Calculated properties

rev-vdW-DF2 run on the reaction Rh(C2H4)2Cp(g) + 49/4 O2(g) → Rh(s) + 9 CO2(g) + 13/2 H2O(g) (remark: this method missed its lab check, putting depositions too far uphill) finished: electronic energy of reaction = -51.97 eV, reaction free energy at 200 °C with each gas at 1 bar = -52.80 eV, reaction free energy at 300 °C with each gas at 1 bar = -53.05 eV, reaction free energy at 400 °C with each gas at 1 bar = -53.30 eV
r2SCAN run on amorphous InGaZnO4, Ga atom (bonded to 5 O; 2.89 Å from the defect) at interstitial H (charge +1; as a hydroxyl; nearest metals Zn at 2.3 Å, Zn at 2.3 Å, Zn at 2.5 Å, In at 2.6 Å and Ga at 2.9 Å) (remark: such values missed their lab check; a learned potential made the glass) finished: C_Q (e²qQ/h) of ⁷¹Ga = 17.8 MHz, EFG asymmetry parameter η = 0.40
r2SCAN-D4//ωB97X-D3(BJ) run on gaseous BH2(tBu), name: (tert-butyl)borane (remark: this method's mean absolute error is over its lab check's limit) finished: IP_vert = 9.94 eV
r2SCAN+rVV10 run on bare α-quartz SiO2(0001), closed by siloxane bridges, band of the antisymmetric Si-O stretch of O bonded to Hf and two Si (the higher in wavenumber of 2 such; one mode per cell) at the reacting site after the step HfCl4 → HfCl3* + Cl*, A_cell = 1.4 nm² (remark: the product may have lower forms) finished: average bond length for the stretching mode = 1.629 Å, Cartesian spring constant between the bonded atoms along the internuclear axis = 24.7 eV/Å², participation of the named motion in the band = 72 %
PBEsol run on c-BN, N-vacancy-assisted migration of N-site As, path: the lowest for long-range travel, charge +1 (remark: not checked against measurements) finished: minimum eigenvalue of ΔPij = Pij(saddle) − ⟨Pij(ground state)⟩, averaged over orientations, P being the elastic dipole tensor (positive for expansion) = -8.3 eV, intermediate principal value of the saddle-point elastic dipole tensor relative to the orientation-averaged ground state (positive = expansive) = -0.5 eV, largest principal value of the saddle-point elastic dipole tensor relative to the orientationally averaged ground-state dipole tensor (positive for lattice expansion) = 34.9 eV
ωB97X-D3(BJ) run on gaseous NbOCl⁻, quartet, anion of: chlorooxoniobium finished: harmonic frequency ω_1 (of 3 modes, lowest first) = 124 1/cm, harmonic frequency ω_2 (of 3 modes, lowest first) = 309 1/cm, harmonic frequency ω_3 (of 3 modes, lowest first) = 950 1/cm
rev-vdW-DF2//r2SCAN+rVV10 run on (01-12) face of α-AlF3 after addition of one AlF3 formula unit, reaction Al* + F* + HNMe2(g) → Al(NMe2)* + HF(g) at the added Al atom (originally bonded to 5 F), A = 1.92 nm² per surface cell (remark: not checked against measurements) finished: reaction energy ΔE for taking up the ligand = 0.32 eV
rev-vdW-DF2 run on uncoated TiN(100) substrate, ordered monolayer of the sulfonic acid C12H26O3S (R-SO3H → RSO3* + ½ H2, R = dodecyl), 4.48 molecules per square nanometre, with 2 in the computational cell (remark: this kind of calculation missed its lab check) finished: monolayer height, measured from the uncoated surface's highest atom to the molecules' highest atom with H omitted = 14.9 Å